Crystal, Symmetry, Case, Theory, Result
Ca₅Cd₄Sn, "P4/mmm, no. 123", on the lattice of Ca5In4Sn, DFT-PBEsol, density of states within about 0.2 eV of the Fermi energy 0.640 states/eV per atom
Sr₃Ge₂O₇, "I4/mmm, no. 139", -3% uniaxial strain along [110], DFT-r2SCAN, electron effective mass m* 0.37 mₑ
CaLaPt₂Si₄, "Amm2, no. 38", -, DFT-HSE06, calculated bandgap 0.00 eV
Ir₂Ni₂Cu₂AlGa₅, "I4mm, no. 107", -, DFT (LDA), density of states within about 0.4 eV of the Fermi energy 0.314 states/eV per atom
Hf2TiVO8, Pmm2, -1.6% uniaxial strain along [010], DFT-r2SCAN, magnetic moment 0.08 μB/atom
TiNb4, C2/m, -, DFT-HSE06, calculated bandgap 0.00 eV
MnFe₂Co₄Ni₂, "P3m1, no. 156", on the lattice of MnFe2Co4Pd2, DFT-r2SCAN, density of states within about 0.2 eV of the Fermi energy 0.783 states/eV per atom; spin polarization P close to the Fermi level -60.64 %; largest atomic spin magnetic moment 3.249 μ_B
KLi2LaBi2, P-3m1, -, DFT-PBEsol, electron effective mass m* 0.61 mₑ